Computed values

When Na5LiBi2O8 [Cmmm] is calculated with DFT-PBEsol (remark: doubtful: it relaxed to a cell whose proportions differ from the given one's by over 8%), the mh* (harmonic average over directions) is 2.373 m₀, the median optical transition energy E_med is 4.977 eV and the E_mix (ref. Li3BiO4 and Na3BiO4, both I4/mmm) is 3.498 meV per atom. We ran optB88-vdW on IrPZr(100) [Pnma] (d_slab = 9.7 Å) and found that its work function is 4.32 eV. When a neutral Sb self-interstitial in AlAs6Ga6Sb [R3m] (42-atom supercell, elemental reference states) is calculated with DFT-r2SCAN (remark: doubtful: it includes the strain energy of another functional's geometry), the formation enthalpy is 4.51 eV. We ran HISS on C replacing B in BInZr3 [Pm-3m] (12.5% C-doped) and found that its density of states N(E) averaged over approximately EF ± 0.4 eV is 0.404 states/eV per atom. When Ge3Hf3Ti2Zr [Amm2] is calculated with MACE-MPA-0 (machine-learned potential), the G_Hill is 70.72 GPa, the VRH Young's modulus is 182.7 GPa, the highest zone-center phonon frequency of the computed cell is 262.6 cm^-1, the E_mix (ref. HfTiGe and HfZrGe, both P-62m) is 11.68 meV per atom, the isotropic Poisson ratio (VRH) is 0.292 and the aggregate compressional wave velocity VP is 5.028 km s⁻¹. When P substituting for Se in Pb4SSeTe2 [R-3m] (1 in 4) is calculated with DFT-r2SCAN, the a-axis lattice constant is 4.425 Å, the cell length c is 43.65 Å, the mean dopant-site bond length (CN = 6) is 2.962 Å and the relative change in mean atomic volume is -1.394 %. We ran DFT-HSE06 on Na replacing Ti (15-fold site) in pentatitanium trisilicide [P63/mcm] (1 out of 20) and found that its density of states N(E) averaged over approximately EF ± 0.4 eV is 0.410 states/eV per atom. When the (11-20) facet of caesium hexafluoroplatinate(IV) [P-3m1] (d_slab = 9.3 Å) is calculated with HSE03, the conduction band minimum below the vacuum level is 3.29 eV. When CoTi4(100) [I4/m] (d_slab = 10.5 Å) is calculated with DFT-HSE06 (remark: doubtful: it includes the strain energy of another functional's geometry), the specific surface energy is 2.21 J/m^2. We ran r2SCAN+rVV10 on a neutral Co antisite on the B site (9-fold site) in B3Co4 [C2/c] (supercell of 42 atoms) and found that its density of states N(E) averaged over approximately EF ± 0.4 eV is 0.653 states/eV per atom, its spin polarization around the Fermi energy is -45.19 %, its net magnetic moment of the simulation cell (spin only) is 24.45 μB and its highest spin moment of any atom is 1.496 μB. We ran GAM on Y replacing La (next to 1 Bi, 3 Sb and 2 Te) in BiLa6Sb3Te2 [P-1] (1 out of 18) (remark: doubtful: it includes the strain energy of another functional's geometry) and found that its substitutional energy is 0.71 eV. We ran DFT-HSE06 on Al3CoRu2(11-20) [P-3m1] (d_slab = 10.4 Å) (remark: doubtful) and found that its work function is 4.71 eV.